Calculated properties

The band of the bend of OH bonded to Si (mixed with the Si-O stretch of OH bonded to Si; motion of the slab's own bonds; 2 modes per cell) at the reacting site before the step Mo(CO)6 → Mo(CO)5* + CO on SiO2(101) (α-cristobalite, 4.9 single silanols/nm²) (A_cell = 1.6 nm²) was studied in r²SCAN+rVV10 (remark: not checked against measurements), where its infrared intensity (per cell, field normal to the surface) equals 5.5 km/mol.

Within RPBE//r²SCAN+rVV10, the reaction YCl3(PMe3)2* + 3 H* (on O) → Y vacancy holding 3 H + YCl3(PMe3)2(g) at a top Y atom (originally bonded to 5 O) on pristine bixbyite Y2O3(111) surface (A = 1.94 nm² per surface cell) (remark: not checked against measurements; a state may be metastable) is found to have a desorption energy of the etch product of 2.47 eV.

An O atom (neighbours Zn at 2.05 Å (which has 5 O), In at 2.14 Å (5 O), In at 2.17 Å (6 O), In at 2.17 Å (5 O); 3.39 Å from the defect) at an O vacancy (charge +2; the missing O was bonded to 3 In and 1 Zn; nearest metals Zn at 1.3 Å, In at 2.3 Å, In at 2.4 Å, In at 2.9 Å and Zn at 3.2 Å) in amorphous In-Zn-O with In:Zn = 5:1 (convolved with a 1 eV broadening function, energies calibrated on the observed peak of ZnO) was studied in r²SCAN with half a core hole (remark: such values missed their lab check; a learned potential made the glass; includes a lasting rearrangement of the glass), where its onset of the O K-edge absorption (where the cross-section reaches 0.25 Mb) equals 531.36 eV, its centroid of the O K-edge absorption (over 528 to 548 eV) equals 538.39 eV, its peak energy of the O K-edge absorption (1st of 4 peaks) equals 533.0 eV, its peak energy of the O K-edge absorption (2nd of 4 peaks) equals 535.4 eV, its peak energy of the O K-edge absorption (3rd of 4 peaks) equals 536.9 eV and its peak energy of the O K-edge absorption (4th of 4 peaks) equals 540.1 eV.

An F atom (bonded to 3 W of the surface) of reacted CF2 (split into CF (on W) and F (on W)) on bare (110)-oriented tungsten surface (adsorption density 0.88 nm⁻²) was studied in RPBE ΔSCF on r²SCAN+rVV10 geometries (remark: not checked against measurements; other products may be lower), where its core-level F 1s binding-energy shift (relative to F bonded to C in gaseous CF2, after adding the adsorbate-free surface's work function) equals -5.82 eV.

Within r²SCAN+rVV10, the reaction AsH3(g) + Cl* → AsH2* + HCl(g) (exchange with a surface group; the molecule's H atom bonds to the surface group's Cl atom, and the rest of the molecule stays on the surface) at a surface Ga atom on otherwise clean GaAs(001) with the c(4×4)α reconstruction (neighbouring As with an attached H, centre dimer of its block, surface cell of 1.28 nm²) (remark: not checked against measurements; a lower path may exist; the barrier may be largely the molecule's release from another site) is found to have an activation barrier (from the adsorbed state) of 1.53 eV, a transition-state energy (relative to the separated reactants) of 0.85 eV and a reverse barrier (from the adsorbed products) of 0.21 eV.

Within DFT-PBEsol, Si substituting for Ni at the coincidence interface of NiAl(110) with Ta-terminated WC-type TaN(0001) (one solute per 1.51 nm² of interface, lattice-matched at 13:20 surface cells with a 16.1° twist, mismatch strain of 1.5% and -0.6% taken up by TaN) (remark: the same calculation in r2SCAN missed its lab check; an idealized interface, with no sites tried inside the TaN; the conductor would break within itself first) is found to have a Rice-Wang change in the work of separation per solute atom (negative if embrittling) (solute on the TaN fracture surface) of -0.20 eV.

Dissolved Y in CuAl2 (I4/mcm) (rich limits set by the pure elements or spontaneous vacancies, ignoring other compounds) was studied in optB86b-vdW on r²SCAN geometries (remark: the same calculation in r2SCAN missed its lab check; this route is in doubt), where its equilibrium activation energy of diffusion by Al vacancies, from its most stable site (Cu-rich) equals 1.69 eV and its equilibrium activation energy of diffusion by Al vacancies, from its most stable site (Al-rich) equals 1.93 eV.

Within PBEsol ΔSCF on r²SCAN+rVV10 geometries, a surface Ni atom (bonded to 4 Si, and to Mg of the adsorbate; level with the adsorbate-free surface's top heavy atom) beside adsorbed MgCp2 (with a ligand detached from its metal) on clean (010)-oriented NiSi surface (Pnma convention, b shorter than a and c) (adsorption density 0.89 nm⁻²) (remark: its lab check passed, but had no case like this; the thin slab distorts; the surface is metastable, as it has a lower form; partly dissociated, with a bond stretched by over 18%; at best metastable, as a reacted form is lower) is found to have a core-level Ni 2p3/2 binding-energy shift (relative to the substrate's own line) of -0.66 eV.

Sc/Cl co-substituted tetragonal ZrO2 of space group P42/nmc, with Sc on 6.25% of cation sites and Cl on 3.12% of anion sites (zero pressure, one Zr30Sc2O62Cl2 SQS) was studied in DFT (r2SCAN) (remark: not checked against measurements; the tetragonal cell is distorted, and is tetragonal only on average), where its shortest edge of the pseudocubic cell equals 5.131 Å, its middle edge of the pseudocubic cell equals 5.144 Å and its longest edge of the pseudocubic cell equals 5.305 Å.

an Sn atom occupying an W site in amorphous W39Si23N38 (unweighted average over sites) was studied in RPBE on r²SCAN geometries (remark: not checked against measurements; a learned potential made the glass), where its substitution energy (against bulk Sn and bulk W) equals 1.40 eV.

A top Cr atom (originally bonded to 5 F) carrying 2 Cl (the surface has 2 F fewer) on CrF3(01-12) at its fivefold site (1.27 nm² cell) was studied in r²SCAN+rVV10 (remark: a state may be metastable), where its Bader charge of the Cr atom equals 1.94 e, its total Bader charge of the ligands equals -1.09 e, its outward displacement of the Cr atom equals 0.11 Å, its length of the Cr atom's shortest bond to the surface equals 1.88 Å and its number of the Cr atom's remaining bonds to the surface equals 4.

Vacancy-mediated Os diffusion in HfN (Fm-3m) (N-site species + V_N pair, chemical-potential range cut off by elemental precipitation or spontaneous vacancies, stability against other compounds not imposed) was studied in RPBE on r²SCAN geometries (remark: the same calculation in r2SCAN missed its lab check; diffusion in real samples may be far faster), where its activation energy of diffusion with equilibrium vacancies (Hf-rich) equals 2.83 eV and its activation energy of diffusion with equilibrium vacancies (N-rich) equals 3.59 eV.

the reaction Ir(C2H4)2(acac)* → Ir(C2H4)2* + acac* on Ir(111) precovered with 2.5 acac per nm² (1.61 nm² cell, acac: acetylacetonate) was studied in harmonic transition-state theory on optB88-vdW//rev-vdW-DF2 (remark: the same calculation in rev-vdW-DF2 missed its lab check on clean surfaces' barriers; the barrier may be far too high, as the path may not begin at the reactant's lowest pose; may be too fast, as any rise to the separated fragments isn't counted), where its log10 of the forward rate constant in s⁻¹ (200 °C) equals -5.9, its log10 of the forward rate constant in s⁻¹ (300 °C) equals -3.3, its log10 of the forward rate constant in s⁻¹ (400 °C) equals -1.4 and its log10 of the reaction probability per collision from the gas (300 °C, if the layer doesn't block it) equals -11.8.

Within RPBE, manganese cluster (n = 3) on a bare RuAl(110) substrate (lowest-energy geometry found, no chemical reaction with the support) (remark: the same calculation in r2SCAN+rVV10 missed its lab check) is found to have a binding energy per atom against isolated adatoms (positive if bound) of 0.09 eV, an energy to detach one atom as an isolated adatom of 0.15 eV and a binding energy per atom against free atoms (positive if bound) of 3.05 eV.

The etch step (*Ge)GeCl3 → *GeCl + GeCl2(g) (GeCl2 leaving; once the site has reacted with 2 HCl) on H-Ge(111) surface with each top Ge atom singly terminated (1.25 nm² slab model) was studied in r²SCAN+rVV10 (remark: may include the relief of strain in an etched pit), where its length of the new Ge-Cl bond in the product equals 2.26 Å.

Within vdW-DF2, BCl3 adsorbate on the W-terminated face of bare WC(0001) (adsorbed as the whole molecule, 1.14 per square nanometre) (remark: at best metastable, as a reacted form is lower in r2SCAN+rVV10) is found to have a shortest bond from adsorbate Cl to surface W of 2.67 Å.